Cd2SnGeP4 (space group I-4) by OFR2 → orientationally averaged effective hole mass (harmonic average) 0.159 m₀
CaAg2Te2 (space group P-3m1, trigonal) by r²SCAN → orientationally averaged effective hole mass (harmonic average) 0.290 m₀
Zn7Se3Te4 (space group R3m, rhombohedral) by r²SCAN → orientationally averaged effective hole mass (harmonic average) 0.301 m₀
Zn6Se5O (space group P31m, trigonal) by GGA-PBEsol → orientationally averaged effective hole mass (harmonic average) 0.234 m₀, isotropic shear modulus μ (Hill approximation) 29.59 GPa, E_VRH 78.21 GPa, maximum zone-centre vibrational frequency of the computational cell 432.4 cm-1, E_mix (ref. ZnO and ZnSe, both P63mc) 47.26 meV atom⁻¹, VRH Poisson's ratio 0.322